Calculated properties

H1 Ir2 (space group #162) / r2SCAN / cell volume per atom: 10.4 Å3/atom
Ba2 O3 (space group #99) / r2SCAN / maximum thickness-shear electromechanical coupling coefficient k²: 0.1 %
Cl2 Hf1 K4 Te3 (space group #11) / derived from perturbation theory for the dielectric response (r2SCAN) / largest principal refractive index: 2.48 / largest principal Born effective charge of Hf: 6.96 e
Mn2 N2 Sr1 (space group #139) / r2SCAN, averaged at 300 K / ⟨mh*⟩: 1.20 m₀